[r2SCAN] Ta2Nb7 (C2/m, monoclinic): D(E) averaged from about 0.2 eV below to about 0.2 eV above EF = 1.396 states/eV per atom
[LDA (VWN)] L10 VPt(110) slab, t_film = 17.0 Å: D(E) averaged from about 0.2 eV below to about 0.2 eV above EF = 0.940 states/eV per atom
[PBEsol] Sr2Ir2CuSi3 (Amm2), (010) surface, 10.5 Å film: D(E) averaged from about 0.2 eV below to about 0.2 eV above EF = 0.581 states/eV per atom
[r2SCAN+SOC] Rh2In2Sn(100) slab (P4/mbm, tetragonal), t_film = 7.1 Å: D(E) averaged from about 0.2 eV below to about 0.2 eV above EF = 0.626 states/eV per atom
[LDA] MgZnBi (C2/m, monoclinic): D(E) averaged from about 0.2 eV below to about 0.2 eV above EF = 0.273 states/eV per atom
[r2SCAN+D3(BJ)] TaSe2 (P-6m2, hexagonal), atomically thin sheet, 1L nanosheet: D(E) averaged from about 0.2 eV below to about 0.2 eV above EF = 0.782 states/eV per atom
[r2SCAN] Ru2PtGa3 (P4/mmm), (101) surface, 8.6 Å film: D(E) averaged from about 0.2 eV below to about 0.2 eV above EF = 0.515 states/eV per atom
[PBEsol+SOC] NiAu3 (P4/mmm, tetragonal): D(E) averaged from about 0.2 eV below to about 0.2 eV above EF = 0.551 states/eV per atom
[rVV10] TaSiTe (P4/nmm), sheet, 1 layer: D(E) averaged from about 0.2 eV below to about 0.2 eV above EF = 0.452 states/eV per atom
[r2SCAN] Pt2AuZn6(001) slab (C2/m, monoclinic), t_film = 15.7 Å: D(E) averaged from about 0.2 eV below to about 0.2 eV above EF = 0.220 states/eV per atom
[PBEsol] Nb5Pt4Cu(110) slab (P4/mmm, tetragonal), t_film = 7.9 Å (remark: doubtful): D(E) averaged from about 0.2 eV below to about 0.2 eV above EF = 1.065 states/eV per atom
[HSE06+D3(BJ)] Pd2Te2SeS (P3m1, trigonal), atomically thin sheet, 3-layer slab: D(E) averaged from about 0.2 eV below to about 0.2 eV above EF = 0.302 states/eV per atom
[GAM] Pt8Ni(100) slab (I4/mmm, tetragonal), t_film = 12.3 Å: D(E) averaged from about 0.2 eV below to about 0.2 eV above EF = 1.610 states/eV per atom, spin polarization near the Fermi level = -37.85 %, largest on-site spin moment = 0.947 μB
[HSE06] BeCu(110) slab (Pm-3m, cubic), t_film = 9.4 Å: D(E) averaged from about 0.2 eV below to about 0.2 eV above EF = 0.220 states/eV per atom
[SOGGA] Fe4Pd4Ni (I4/mmm, tetragonal): D(E) averaged from about 0.2 eV below to about 0.2 eV above EF = 0.984 states/eV per atom, spin polarization near the Fermi level = -69.30 %, largest on-site spin moment = 2.921 μB
[PBEsol] V10Mo(001) slab (C2/m, monoclinic), t_film = 5.6 Å: D(E) averaged from about 0.2 eV below to about 0.2 eV above EF = 1.408 states/eV per atom
[r2SCAN] MnPt3 (P63/mmc, hexagonal): D(E) averaged from about 0.2 eV below to about 0.2 eV above EF = 0.775 states/eV per atom, spin polarization near the Fermi level = 8.92 %, largest on-site spin moment = 4.150 μB [observed: MnPt3 (Cu3Au type, Pm-3m): ordered moment 3.6 μB (for Mn, 77 K, neutron diffraction and magnetization)]
[r2SCAN] Mg4PdAu2(0001) slab (R-3m, rhombohedral), t_film = 7.3 Å (remark: doubtful): D(E) averaged from about 0.2 eV below to about 0.2 eV above EF = 0.393 states/eV per atom
[vdW-DF3-opt2] Ni2AuIn2(100) slab (P4/mbm, tetragonal), t_film = 10.3 Å: D(E) averaged from about 0.2 eV below to about 0.2 eV above EF = 0.576 states/eV per atom
[r2SCAN] La3CoGa3Ge2(10-10) slab (P-62m, hexagonal), t_film = 12.4 Å: D(E) averaged from about 0.2 eV below to about 0.2 eV above EF = 0.362 states/eV per atom, spin polarization near the Fermi level = 11.75 %, largest on-site spin moment = 0.780 μB
[HSE03] Mg4AgIn5(110) slab (P4/mmm, tetragonal), t_film = 6.8 Å (remark: doubtful): D(E) averaged from about 0.2 eV below to about 0.2 eV above EF = 0.415 states/eV per atom
[mBEEF] VB2, (10-11) surface slab, roughly 8 Å in thickness, outermost V sites occupied by Ti: D(E) averaged from about 0.2 eV below to about 0.2 eV above EF = 0.272 states/eV per atom
[PBEsol] Sc4TiN5(110) slab (I4/mmm, tetragonal), t_film = 8.8 Å: D(E) averaged from about 0.2 eV below to about 0.2 eV above EF = 0.153 states/eV per atom
[MGGAC] Y3As2Bi (P-3m1, trigonal): D(E) averaged from about 0.2 eV below to about 0.2 eV above EF = 0.135 states/eV per atom
[HSE06] AgCuSn(100) slab (I4/mmm, tetragonal), t_film = 8.2 Å (remark: doubtful: the cells may differ in a second way, such as a distortion that only some of them made, so their differences needn't come from the stated change): D(E) averaged from about 0.2 eV below to about 0.2 eV above EF = 0.246 states/eV per atom
[HISS] Ta4Nb5(10-10) slab (P-3m1, trigonal), t_film = 8.0 Å: D(E) averaged from about 0.2 eV below to about 0.2 eV above EF = 0.936 states/eV per atom
[r2SCAN] Ag8In (I4/mmm), (001) surface, 8.3 Å film: D(E) averaged from about 0.2 eV below to about 0.2 eV above EF = 0.356 states/eV per atom
[LDA] Ru5Ir (P-62m, hexagonal): D(E) averaged from about 0.2 eV below to about 0.2 eV above EF = 0.767 states/eV per atom
[r2SCAN+SOC] ZrTiPdIn(110) slab (P4mm, tetragonal), t_film = 12.8 Å: D(E) averaged from about 0.2 eV below to about 0.2 eV above EF = 0.915 states/eV per atom
[PBEsol] HfPtPd2(001) slab (Cmcm, orthorhombic), t_film = 6.9 Å: D(E) averaged from about 0.2 eV below to about 0.2 eV above EF = 0.509 states/eV per atom
[PBEsol] Mg2Pd4AuBi(11-20) slab (R-3m, rhombohedral), t_film = 6.8 Å: D(E) averaged from about 0.2 eV below to about 0.2 eV above EF = 0.524 states/eV per atom
[PBEsol] BaMgAu2Zn, (100) surface slab, roughly 9 Å in thickness, outermost Au sites occupied by Ag: D(E) averaged from about 0.2 eV below to about 0.2 eV above EF = 0.537 states/eV per atom